Simulation summary

Experimentally, unstrained Fe3Al (phase not stated) has an ordered moment of 1.5 μB (for Fe, 0 K, site A). OFR2 gives Fe₃Al [I4/mmm] (-3% biaxial (001) strain at constant perpendicular cell length) a density of electronic states g(E) within roughly 0.2 eV on either side of the Fermi level of 0.882 states/eV per atom, a spin polarization ratio near the Fermi energy of -30.95 % and a largest local spin magnetic moment μ_spin of 2.277 μB.
PBEsol gives ZrPdSi [Pnma] (+3% equibiaxial strain in (001)) an atomic volume of 16.7 Å³/atom.
PET-OMat-S (machine-learned potential) predicts that Ni₄Au₂Ag₃ [C2/m] (remark: without LO-TO splitting) has an ω_max(Γ) of 211 1/cm.
r2SCAN predicts that ZrMnGaC [P6̄m2] (in the unit cell of TiMnGaC) has a density of electronic states g(E) within roughly 0.2 eV on either side of the Fermi level of 0.561 states/eV per atom, a spin polarization ratio near the Fermi energy of -36.83 % and a largest local spin magnetic moment μ_spin of 1.792 μB.
PET-OMat-S (machine-learned potential) predicts that ordered PbS₀.₅Te₀.₅ [Fddd] (ordered I4̄m2 structure) has an atomic volume of 31.5 Å³/atom.
AM05 predicts that LaAu [R3̄m] (remark: doubtful: it includes the strain energy of another functional's geometry) has a total-energy difference E − E_Pnma of 162.4 meV per atom.
PBEsol+DMFT predicts that Mn₂FeNi₂CoAl₂ [P4̄m2] has a theoretical band gap E_g of 0.00 eV.
PBEsol gives HfFeAl₅ [P4/mmm] (-3.6% equibiaxial strain in (110)) (remark: doubtful: the average over energy may be far from the value at the Fermi level itself, and can even change the other way) a density of electronic states g(E) within roughly 0.2 eV on either side of the Fermi level of 0.378 states/eV per atom.